DFT results

Cu on Ge's site in diamond-cubic Ge (Fd-3m) (at the measured lattice, charge -1, spin 1, about C3v symmetry, nucleus: Ge with 4 Ge at 2.44 to 2.45 Å, 3.96 Å from the atom with the most spin, mean of 3 alike) was studied in PBEsol on HSE06 geometries (remark: the ground state is unsure; probably depends on the cell's size; sensitive to the k-mesh; the isotropic part lacks core polarization), where its ⁷³Ge Fermi contact hyperfine interaction equals -2.06 MHz and its ⁷³Ge axial hyperfine parameter b (defined by A∥ = a + 2b) equals -0.49 MHz.